SrTaNO2 in C2/m, neutral Ta vacancy defect (Vac_Ta) (site 2 of 3), supercell of 40 atoms; GGA-PBEsol; calculated gap between filled and empty levels: 0.000 eV